* V5CrC4 (space group Cm): DFT-r2SCAN mean distance from Cr to its 4 nearest neighbours 2.108 Å, mean distance from V to its 4 nearest neighbours 2.069 Å
* Ti4Ta3CrN6 (space group C2/m): DFT-r2SCAN mean distance from Cr to its 4 nearest neighbours 2.062 Å, mean distance from Ta to its 4 nearest neighbours 2.136 Å